orthorhombic CaIrRh (Imma, No. 74) was studied in MACE-MPA-0 (machine-learned potential), where its formation energy equals -0.46 eV/atom.
trigonal Hf3NbCN3 (P3m1, No. 156) was studied in DFT-r2SCAN, where its formation energy equals -1.48 eV/atom.
trigonal HgZn7S7Se (P3m1, No. 156) was studied in DFT (LDA) (remark: doubtful: it includes the strain energy of another functional's geometry), where its formation energy equals -0.76 eV/atom.
Within PET-OMAD-S (machine-learned potential), Y2In2BN5 (R-3m) is found to have a formation energy of -0.30 eV/atom.
Within DFT-PBEsol, tetragonal Na3CdH5 (I4/mcm, No. 140) is found to have a formation energy of -0.10 eV/atom.
tetragonal FeRu3Al4 (P4/mmm, No. 123) was studied in DFT (LDA) (remark: doubtful: it includes the strain energy of another functional's geometry), where its formation energy equals -0.53 eV/atom.
rhombohedral Na3LuBr6 (R3, No. 146) was studied in WC, where its formation energy equals -1.86 eV/atom.
Nb2WAl3 (R-3m) was studied in SevenNet-l3i5 (machine-learned potential), where its formation energy equals -0.26 eV/atom.
Within DFT-PBEsol, monoclinic CaTlInBr2Cl2 (Cm, No. 8) is found to have a formation energy of -1.47 eV/atom.
tetragonal VTaAl6 (P4/mmm, No. 123) was studied in DFT-r2SCAN, where its formation energy equals -0.35 eV/atom.
trigonal Sn2CrMoS8 (P3m1, No. 156) was studied in DFT-r2SCAN (remark: not the ground state; doubtful: it includes the strain energy of another functional's geometry), where its formation energy equals -0.40 eV/atom.
Within DFT-r2SCAN, orthorhombic ordered SnS0.6Se0.4 (Immm, No. 71) (remark: doubtful: it includes the strain energy of another functional's geometry) is found to have a formation energy of -0.40 eV/atom.
cubic Li3TaS4 (P-43m, No. 215) was studied in DFT (LDA), where its formation energy equals -1.21 eV/atom.
Within DFT-PBEsol, Ba2GaVO6 (Fm-3m) is found to have a formation energy of -2.62 eV/atom.
triclinic KSeO4 (P-1, No. 2) was studied in PBEsol+D3 (remark: doubtful: it includes the strain energy of another functional's geometry), where its formation energy equals -1.04 eV/atom.
triclinic Li2Cd2BrCl5 (P1, No. 1) was studied in r2SCAN+rVV10, where its formation energy equals -1.65 eV/atom.